{"formula": "trigonal ScVBr6", "sg": "#162", "case": "Mg_Sc defect, 1 of 6 replaced", "xc": "rVV10", "net spin moment of the cell [μB]": 11, "largest spin moment on one atom [μB]": 1.716}
{"formula": "rhombohedral MgPbO3", "sg": "#161", "case": "Cu_Mg defect, 1 of 8 replaced", "xc": "DFT (PBEsol)", "net spin moment of the cell [μB]": 1.074, "largest spin moment on one atom [μB]": 0.683}
{"formula": "orthorhombic Sn3SiO8", "sg": "#65", "case": "N_O defect (next to 1 Si and 2 Sn), 1 of 16 replaced", "xc": "DFT-LDA", "net spin moment of the cell [μB]": 1, "largest spin moment on one atom [μB]": 0.901}
{"formula": "elpasolite Cs2NaYF6", "sg": "Fm-3m", "case": "Zr substituting for Y, 1 in 4", "xc": "DFT (r2SCAN)", "net spin moment of the cell [μB]": 0.999, "largest spin moment on one atom [μB]": 0.750}
{"formula": "orthorhombic BaTiO3", "sg": "#38", "case": "F_i[0] defect, cell size N_atoms = 30", "xc": "DFT (PBE)", "net spin moment of the cell [μB]": 1, "largest spin moment on one atom [μB]": 0.415}
{"formula": "tetragonal MgO", "sg": "#139", "case": "N_O defect, doped at 1 in 27, biaxially strained by +0.8% in the (001) plane", "xc": "DFT-LDA", "net spin moment of the cell [μB]": 1, "largest spin moment on one atom [μB]": 0.575}
{"formula": "tetragonal SrCu2O2", "sg": "#141", "case": "Co_Cu defect, 12.5% Co-doped", "xc": "DFT (PBE)", "net spin moment of the cell [μB]": 2, "largest spin moment on one atom [μB]": 1.724}
{"formula": "CrFeO3", "sg": "R-3", "case": "neutral Cr interstitial, 40-atom cell", "xc": "DFT (PBEsol)", "net spin moment of the cell [μB]": 10, "largest spin moment on one atom [μB]": 3.385}
{"formula": "cubic La2O3", "sg": "#206", "case": "Ba_La defect (site 2 of 2), 1 of 16 replaced", "xc": "r2SCAN+D3(BJ)", "remark": "doubtful: the moment doesn't fit the electron count, so bands are partly filled on this k-mesh", "net spin moment of the cell [μB]": 0.612, "largest spin moment on one atom [μB]": 0.047}
{"formula": "Al4TeSeS2", "sg": "P3m1", "case": "Si substituting for Al (site 3 of 4), 1 in 16", "xc": "PBE+D3(BJ)", "remark": "doubtful", "net spin moment of the cell [μB]": 0.123, "largest spin moment on one atom [μB]": 0.015}
{"formula": "molybdenite (MoS2)", "sg": "#194", "case": "Mo_S[0] defect, cell size N_atoms = 24", "xc": "rVV10", "net spin moment of the cell [μB]": 2, "largest spin moment on one atom [μB]": 1.585}
{"formula": "monoclinic HfTi3O8", "sg": "#8", "case": "Nb_Ti defect (site 1 of 3), 16.7% Nb-doped", "xc": "DFT (PBE)", "remark": "doubtful", "net spin moment of the cell [μB]": 0.323, "largest spin moment on one atom [μB]": 0.045}
{"formula": "triclinic MgCdZn4O6", "sg": "#1", "case": "F_i[0] defect, cell size N_atoms = 24", "xc": "DFT (PBE)", "remark": "doubtful: the moment doesn't fit the electron count, so bands are partly filled on this k-mesh", "net spin moment of the cell [μB]": 0.641, "largest spin moment on one atom [μB]": 0.086}
{"formula": "BiSbTe3", "case": "neutral Te-on-Sb antisite in a sheet, 20-atom cell", "xc": "vdW-DF2", "remark": "doubtful", "net spin moment of the cell [μB]": 0.229, "largest spin moment on one atom [μB]": 0.084}
{"formula": "monoclinic In4PAs2Sb", "sg": "#6", "case": "Sb_In[0] defect (next to 1 As, 1 P and 2 Sb), cell size N_atoms = 32", "xc": "PBE+D3", "remark": "doubtful", "net spin moment of the cell [μB]": 0.334, "largest spin moment on one atom [μB]": 0.122}
{"formula": "monoclinic La3Al3N2O6", "sg": "#8", "case": "V_Al[0] defect (4-fold site), cell size N_atoms = 28", "xc": "DFT (r2SCAN)", "net spin moment of the cell [μB]": 3, "largest spin moment on one atom [μB]": 0.817}
{"formula": "hexagonal VNbC2", "sg": "#187", "case": "Vac_V[0] defect, cell size N_atoms = 36", "xc": "DFT (PBEsol)", "remark": "doubtful", "net spin moment of the cell [μB]": 0.001}
{"formula": "vacancy-ordered double perovskite Rb2TeBr6", "sg": "#225", "case": "Br_i[0] defect, cell size N_atoms = 36", "xc": "DFT (PBEsol)", "net spin moment of the cell [μB]": 1, "largest spin moment on one atom [μB]": 0.370}
{"formula": "trigonal CdHgZnS3", "sg": "#156", "case": "V_Cd[0] defect (site 2 of 2), cell size N_atoms = 36", "xc": "DFT (r2SCAN)", "remark": "doubtful: the moment doesn't fit the electron count, so bands are partly filled on this k-mesh", "net spin moment of the cell [μB]": 1.556, "largest spin moment on one atom [μB]": 0.223}
{"formula": "yavapaiite-type BaSnP2O8", "case": "Si_P defect, 12.5% Si-doped", "xc": "DFT (r2SCAN)", "net spin moment of the cell [μB]": 1, "largest spin moment on one atom [μB]": 0.545}
{"formula": "orthorhombic HfZr3O8", "sg": "#25", "case": "Y_Zr defect (site 2 of 2), 1 of 6 replaced", "xc": "DFT (PBEsol)", "remark": "doubtful", "net spin moment of the cell [μB]": 0.422, "largest spin moment on one atom [μB]": 0.063}
{"formula": "trigonal Mg4SeTe3", "sg": "#156", "case": "V_Mg[0] defect (site 3 of 4), 32-atom supercell, -1% in-plane biaxial strain, (0001)-oriented in the ordered crystal's frame", "xc": "HSE03", "remark": "doubtful", "net spin moment of the cell [μB]": 1.975}
{"formula": "orthorhombic BaCl2", "sg": "Pnma", "case": "Te substituting for Cl (12-fold site), 6.25% Te", "xc": "DFT (PBEsol)", "net spin moment of the cell [μB]": 1, "largest spin moment on one atom [μB]": 0.324}
{"formula": "trigonal GaAlAs2", "sg": "#156", "case": "Pb_Al defect (site 3 of 3), 1 of 12 replaced", "xc": "DFT-LDA", "remark": "doubtful", "net spin moment of the cell [μB]": 0.452, "largest spin moment on one atom [μB]": 0.048}
{"formula": "InN", "case": "C_N defect, 25% C-doped", "xc": "r2SCAN+D4", "remark": "doubtful", "net spin moment of the cell [μB]": 0.166, "largest spin moment on one atom [μB]": 0.082}
{"formula": "tetragonal Ge5SiN8", "sg": "#82", "case": "V_N[0] defect (next to 3 Ge), cell size N_atoms = 28", "xc": "DFT (PBE)", "net spin moment of the cell [μB]": 0.986, "largest spin moment on one atom [μB]": 0.305}
{"formula": "GeSiO4", "sg": "Cmmm", "case": "neutral Ge vacancy, 24-atom cell", "xc": "SCAN", "net spin moment of the cell [μB]": 3.986, "largest spin moment on one atom [μB]": 0.432}
{"formula": "MgZn4O5", "sg": "R-3m", "case": "neutral Zn vacancy (site 1 of 2), 40-atom cell", "xc": "AM05", "net spin moment of the cell [μB]": 1.974, "largest spin moment on one atom [μB]": 0.214}
{"formula": "tetragonal LiAlO2", "sg": "#92", "case": "N_O defect, 12.5% N-doped", "xc": "DFT (PBE)", "net spin moment of the cell [μB]": 1, "largest spin moment on one atom [μB]": 0.555}
{"formula": "cubic MgZnAl4O8", "sg": "#216", "case": "V_Al[0] defect, cell size N_atoms = 28", "xc": "PBE+D3", "net spin moment of the cell [μB]": 3, "largest spin moment on one atom [μB]": 0.401}
{"formula": "monoclinic AuCrV2O7", "sg": "#5", "case": "Vac_O[0] defect (next to 1 Au, 1 Cr and 1 V), cell size N_atoms = 33", "xc": "DFT-LDA", "net spin moment of the cell [μB]": 9, "largest spin moment on one atom [μB]": 2.467}
{"formula": "orthorhombic SiO2", "sg": "#46", "case": "N_O defect (site 3 of 3), 4.17% N-doped", "xc": "DFT (PBEsol)", "net spin moment of the cell [μB]": 1, "largest spin moment on one atom [μB]": 0.500}